Calculations on a surface Hf atom (bonded to 6 O, and to O of the adsorbate; 3.3 Å below the adsorbate-free surface's top heavy atom) beside intact adsorbed CF3COOH on a-HfO2 (6.7 OH/nm²) (at a coverage of 0.84/nm²) with HSE06 ΔSCF on r2SCAN+rVV10 geometries (remark: its lab check passed, but had no case like this; one small patch, and a learned potential made the glass; its calibration, in a metal, may not carry over; at best metastable, as a reacted form is lower; a bond of the surface opens; less sure for a transition metal in a compound) yield a core-level Hf 4f7/2 binding energy (from the vacuum level of the adsorbate-free surface, calibrated to one measured line) of 20.68 eV.